Simulation summary

[HSE06 on r2SCAN geometries] low-density a-InGaZnO4 model with ρ = 4.75 g·cm⁻³, In atom (neighbours O at 2.01, 2.05, 2.06 and 2.06 Å; nearest metal Ga at 3.16 Å; 3.16 Å from the defect) at an O vacancy (charge +1; the missing O was bonded to 1 In and 1 Ga; nearest metals Ga at 1.9 Å, In at 1.9 Å, In at 3.2 Å, Zn at 3.5 Å and Zn at 3.9 Å) (remark: not checked against measurements; a learned potential made the glass; this method's Ga and In couplings were 30 to 70% too small in two measured radicals; the isotropic part lacks core polarization; this form is never the stable one in HSE06): isotropic ¹¹⁵In hyperfine coupling = -19.2 MHz, principal ¹¹⁵In hyperfine value (smallest in size) = -18.5 MHz, principal ¹¹⁵In hyperfine value (middle in size) = -18.9 MHz, principal ¹¹⁵In hyperfine value (largest in size) = -20.1 MHz